Within r²SCAN, C at the bcc W Σ5 (210)[001] symmetric tilt GB (most stable site, solute coverage of 1 atom per 0.90 nm²) is found to have a distance from the C solute to the nearest W atom of 2.11 Å, a Bader charge on the C solute atom of -1.72 e and a Voronoi volume V<sub>V</sub> of solute C of 10.1 Å^3.